Computed values

[HSEsol] Ti2WO6 in P-31m, (10-10) face, 12.9 Å slab: calculated E_gap = 0.00 eV
[r²SCAN] HgAsP in P3m1, (11-20) face, 7.0 Å slab: calculated E_gap = 0.31 eV
[BEEF-vdW] Ga2Cu4ZrSc in P-6m2, (11-20) face, 10.4 Å slab: calculated E_gap = 0.00 eV
[WC] La2BiTe in I41/amd, (001) surface, 9.7 Å film: calculated E_gap = 0.00 eV